First-principles data

* bare (100) face of W, one impact of a neutral 25 eV He atom, incident along the normal, on a line that passes 0.77 Å from W at the top and 1.23 Å from W 1.5 Å below the top, slab at 0 K, at the moment of the greatest force on the projectile: PBEsol on r2SCAN geometries (remark: not checked against measurements; one trajectory, not a mean) potential energy (relative to the slab at rest and the projectile far away) 22.01 eV
* bare (111) face of Pt, one impact of a neutral 6.8 eV Xe atom, incident axis tilted 45° from the surface normal, two top-layer Pt atoms 0.44 and 1.89 Å off axis, slab T = 0 K, at the time step of largest force on the projectile: PBEsol on r2SCAN geometries (remark: not checked against measurements; one trajectory, not a mean) potential energy (relative to the slab at rest and the projectile far away) 2.21 eV
* bare (100) face of Si with tilted dimers in p(2×2) periodicity, one impact of a neutral 12 eV He atom, incident along the normal, aimed at a point 0.1 Å from the middle of the widest gap between the top atoms, on a line that passes 2.00 Å from Si 1.4 Å below the top and 0.10 Å from Si 2.7 Å below the top, slab at 0 K, at the moment of the greatest force on the projectile: RPBE on r2SCAN geometries (remark: not checked against measurements; one trajectory, not a mean) potential energy (relative to the slab at rest and the projectile far away) 10.97 eV